Simulation summary

At the HISS level, the Sc(Hf)–H(i) center in monoclinic hafnium oxide (P21/c) (net spin 1 μB at charge +1 and 0 μB at charge 0) (remark: the host also self-traps holes; such values missed their lab check) shows a vertical valence-band-to-defect transition energy, initial charge +1 of 2.34 eV.

According to transition-state theory on HSE06-D3(BJ)//r2SCAN+rVV10, the reaction O-H* + MoO2Cl2 → O-MoO2Cl* + HCl at a full inhibitor layer of butyltrihydroxysilane (bound by Si(nBu)(OH)3 + H* → SiC4H11O2* + H2O; 2.8 per nm²), less one molecule per cell, on amorphous SiO2 surface bearing 4.1 OH groups per nm² (1.45 nm² cell, gas at 10 Pa) (remark: not checked against measurements; one patch of a glass that a learned potential made; the slab has a lower form; with estimated vibrations) has a log10 of the net turnover frequency in s⁻¹ at 250 °C, neglecting competing reactions of 4.1, a log10 of the net turnover frequency in s⁻¹ at 400 °C, neglecting competing reactions of 3.3 and a log10 of the net turnover frequency in s⁻¹ at 550 °C, neglecting competing reactions of 2.5.

According to LAK on r2SCAN geometries, a Ga atom (neighbours O at 1.82, 1.85 and 1.88 Å; H at 1.57 Å; nearest metal Ga at 2.98 Å; 1.57 Å from the defect) at interstitial H (charge -1; as H on metal; nearest metals Ga at 1.6 Å, Ga at 2.3 Å, In at 2.5 Å, Ga at 3.0 Å and Ga at 3.2 Å) in amorphous InGaZnO4 (cooled at 270 K/ps) (remark: such values missed their lab check; a learned potential made the glass; usually not the lowest form at this charge) has a ⁷¹Ga quadrupolar coupling constant C_Q of -15.0 MHz and an asymmetry parameter η of the electric field gradient tensor of 0.36.

According to RPBE//r2SCAN+rVV10, the reaction C3H8ClSi* + H2O → SiMe3Cl + OH* at a full inhibitor layer of chlorotrimethylsilane (bound by SiMe3Cl → SiC3H8Cl* + ½ H2; 1.9 per nm²) on clean Ru(0001) (1.57 nm² cell) (remark: r2SCAN+rVV10 missed its lab check on layers' densities and losses; some of the layer's molecules broke further as it was packed; the reference surface relaxed to a lower form; the surface rearranged as it relaxed) has a ΔE_r for forming the adsorbed products from the non-interacting reactants of -0.21 eV, an overall energy change of reaction from isolated reactants to isolated products of -1.05 eV, an annealed-surface reaction energy, separated reactants to separated products of -1.26 eV and an energy required to desorb the gaseous product of -0.83 eV.

At the r2SCAN+rVV10 level, the band of the rock of SiH3 bonded to Si (2 modes per cell) at the reacting site after the step Si2H6(g) → Si2H5* + H* (at the two atoms of one dimer (bare Si and bare Si)) on otherwise hydrogen-saturated 2×1 silicon (001) surface (2.4 nm² cell) (remark: the product may have lower forms) shows an intensity-weighted average harmonic wavenumber of 508 cm^-1 and an ω_harm (D in place of H) of 416 cm^-1.